Computed values

substrate-free film of 7 cation planes cut parallel to (100) from a halite-type MgO crystal (Fm-3m), 3×3 cell, bare, 1 Be_Mg per 79 Å² cell, dopants in the middle layers by one-shot HSE06 on r2SCAN+rVV10 orbitals and geometries (remark: not checked against measurements) => solution energy (taking up wurtzite BeO and giving off rock-salt MgO) 1.754 eV per Be